Cu2CeLaGe2 (P-3m1) / r²SCAN / electrons per atom (filled shells, La 5d): 2.0 / band centre from the Fermi level (filled shells, La 5d): -2.56 eV / electrons per atom (filled shells, La 4f): 0.2 / band centre from the Fermi level (filled shells, La 4f): -1.73 eV / electrons per atom (filled shells, Ce 5d): 2.1 / band centre from the Fermi level (filled shells, Ce 5d): -2.60 eV
BiPdTi (I4/mmm) / r²SCAN / electrons per atom (filled shells, Ti 3d): 2.9 / band centre from the Fermi level (filled shells, Ti 3d): -1.77 eV / electrons per atom (filled shells, Pd 4d): 9.3 / band centre from the Fermi level (filled shells, Pd 4d): -3.36 eV / electrons per atom (filled shells, Bi 6s): 1.8 / band centre from the Fermi level (filled shells, Bi 6s): -10.98 eV
Pt4MgY2Si3 (P-4m2) / r²SCAN / electrons per atom (filled shells, Y 4d): 2.1 / band centre from the Fermi level (filled shells, Y 4d): -2.83 eV / electrons per atom (filled shells, Pt 5d): 9.0 / band centre from the Fermi level (filled shells, Pt 5d): -4.24 eV / electrons per atom (filled shells, Si 3p): 3.1 / band centre from the Fermi level (filled shells, Si 3p): -4.08 eV
C14H16CuN2O6 (P-1) / r²SCAN+rVV10 / electrons per atom (filled shells, C 2p): 2.7 / band centre from the valence band top (filled shells, C 2p): -5.59 eV / electrons per atom (filled shells, O 2p): 4.7 / band centre from the valence band top (filled shells, O 2p): -4.24 eV
Ag5SiTe6 (C2/m) / r²SCAN+rVV10 / electrons per atom (filled shells, Ag 4d): 9.8 / band centre from the Fermi level (filled shells, Ag 4d): -4.56 eV / electrons per atom (filled shells, Si 3p): 2.5 / electrons per atom (filled shells, Te 5s): 1.8 / band centre from the Fermi level (filled shells, Te 5s): -11.43 eV / electrons per atom (filled shells, Te 5p): 4.5
ordered CdSnAs0.5P1.5 (C2) / r²SCAN+rVV10 / electrons per atom (filled shells, Cd 4d): 10 / band centre from the valence band top (filled shells, Cd 4d): -8.42 eV / electrons per atom (filled shells, Sn 5s): 1.3 / band centre from the valence band top (filled shells, Sn 5s): -8.33 eV / electrons per atom (filled shells, Sn 5p): 2.2 / electrons per atom (filled shells, As 4s): 1.7
C4H6ClN3O4 (P2_1/c) / r²SCAN+rVV10 / electrons per atom (filled shells, N 2p): 3.9 / band centre from the valence band top (filled shells, N 2p): -5.30 eV / electrons per atom (filled shells, Cl 3p): 1.4 / band centre from the valence band top (filled shells, Cl 3p): -7.64 eV
ZnAu5 (Cmmm) / r²SCAN / electrons per atom (filled shells, Au 5d): 9.8 / band centre from the Fermi level (filled shells, Au 5d): -4.57 eV / electrons per atom (filled shells, Zn 3d): 10 / band centre from the Fermi level (filled shells, Zn 3d): -7.80 eV
NbInCoS3 (P2_1/m) / r²SCAN / electrons per atom (filled shells, S 3p): 4.5 / band centre from the Fermi level (filled shells, S 3p): -4.28 eV
Sn6Rh4Zr (I-42m) / r²SCAN / electrons per atom (filled shells, Zr 4d): 2.8 / band centre from the Fermi level (filled shells, Zr 4d): -2.38 eV / electrons per atom (filled shells, Rh 4d): 8.5 / band centre from the Fermi level (filled shells, Rh 4d): -3.12 eV / electrons per atom (filled shells, Sn 5s): 1.4 / band centre from the Fermi level (filled shells, Sn 5s): -8.07 eV
IrNiYb (Imma) / r²SCAN / electrons per atom (filled shells, Yb 5d): 2.1 / band centre from the Fermi level (filled shells, Yb 5d): -3.12 eV / electrons per atom (filled shells, Yb 4f): 13.6 / band centre from the Fermi level (filled shells, Yb 4f): -0.70 eV / electrons per atom (filled shells, Ni 3d): 8.8 / band centre from the Fermi level (filled shells, Ni 3d): -1.81 eV
V14MoAu (P4/mmm) / r²SCAN / electrons per atom (filled shells, V 3d): 4.0 / band centre from the Fermi level (filled shells, V 3d): -1.44 eV / electrons per atom (filled shells, Mo 4d): 5.5 / band centre from the Fermi level (filled shells, Mo 4d): -2.32 eV / electrons per atom (filled shells, Au 5d): 9.4 / band centre from the Fermi level (filled shells, Au 5d): -6.02 eV
CeAgNaCl6 (P-31c) / r²SCAN+rVV10 / electrons per atom (filled shells, Ag 4d): 9.9 / band centre from the valence band top (filled shells, Ag 4d): -1.65 eV / electrons per atom (filled shells, Ce 5d): 1.9 / electrons per atom (filled shells, Ce 4f): 1.0 / band centre from the valence band top (filled shells, Ce 4f): -1.60 eV / electrons per atom (filled shells, Cl 3p): 5.4
Sr2Os3B5 (C2) / r²SCAN / electrons per atom (filled shells, Os 5d): 7.0 / band centre from the Fermi level (filled shells, Os 5d): -3.38 eV / electrons per atom (filled shells, B 2p): 2.6 / band centre from the Fermi level (filled shells, B 2p): -4.31 eV
MoZrN2 (Pnma) / r²SCAN / electrons per atom (filled shells, Zr 4d): 2.3 / band centre from the Fermi level (filled shells, Zr 4d): -4.91 eV / electrons per atom (filled shells, Mo 4d): 4.6 / band centre from the Fermi level (filled shells, Mo 4d): -4.18 eV / electrons per atom (filled shells, N 2p): 4.1 / band centre from the Fermi level (filled shells, N 2p): -5.63 eV
Ga3InMg3 (C2/m) / r²SCAN / electrons per atom (filled shells, In 5s): 1.2 / band centre from the Fermi level (filled shells, In 5s): -5.99 eV / electrons per atom (filled shells, In 5p): 2.5 / band centre from the Fermi level (filled shells, In 5p): -3.29 eV / electrons per atom (filled shells, Ga 4s): 1.4 / band centre from the Fermi level (filled shells, Ga 4s): -5.93 eV
PdCaSr (P2_1/m) / r²SCAN+rVV10 / electrons per atom (filled shells, Pd 4d): 9.7 / band centre from the Fermi level (filled shells, Pd 4d): -2.90 eV
Bi3La2Sr4O2 (I4/mmm) / r²SCAN+rVV10 / electrons per atom (filled shells, La 5d): 1.8 / band centre from the Fermi level (filled shells, La 5d): -3.06 eV / electrons per atom (filled shells, La 4f): 0.2 / band centre from the Fermi level (filled shells, La 4f): -2.95 eV / electrons per atom (filled shells, Bi 6s): 1.7 / band centre from the Fermi level (filled shells, Bi 6s): -11.25 eV
C8H20I4N2O2Pb (C2/c) / r²SCAN+rVV10 / electrons per atom (filled shells, N 2p): 3.3 / band centre from the valence band top (filled shells, N 2p): -8.42 eV / electrons per atom (filled shells, H 1s): 0.6 / band centre from the valence band top (filled shells, H 1s): -6.30 eV / electrons per atom (filled shells, Pb 6s): 2.0 / band centre from the valence band top (filled shells, Pb 6s): -7.04 eV
AlGa2CuIr2Ti3 (Amm2) / r²SCAN / electrons per atom (filled shells, Ga 4s): 1.2 / band centre from the Fermi level (filled shells, Ga 4s): -7.32 eV / electrons per atom (filled shells, Ga 4p): 2.6 / band centre from the Fermi level (filled shells, Ga 4p): -3.64 eV / electrons per atom (filled shells, Al 3p): 2.5 / band centre from the Fermi level (filled shells, Al 3p): -3.67 eV
SrIr2GaSn (P4/nmm) / r²SCAN / electrons per atom (filled shells, Sn 5s): 1.4 / band centre from the Fermi level (filled shells, Sn 5s): -8.21 eV / electrons per atom (filled shells, Sn 5p): 2.9 / band centre from the Fermi level (filled shells, Sn 5p): -3.52 eV
CeMnSi2 (Cmcm) / r²SCAN / electrons per atom (filled shells, Si 3p): 2.9 / band centre from the Fermi level (filled shells, Si 3p): -3.41 eV
C11H7ClO3 (P-1) / r²SCAN+rVV10 / electrons per atom (filled shells, Cl 3p): 5.0 / band centre from the valence band top (filled shells, Cl 3p): -3.49 eV
Bi3Te4 (C2/m) / r²SCAN+rVV10 / electrons per atom (filled shells, Bi 6s): 2.0 / band centre from the Fermi level (filled shells, Bi 6s): -11.52 eV / electrons per atom (filled shells, Bi 6p): 2.7 / electrons per atom (filled shells, Te 5s): 1.9 / band centre from the Fermi level (filled shells, Te 5s): -11.52 eV / electrons per atom (filled shells, Te 5p): 4.3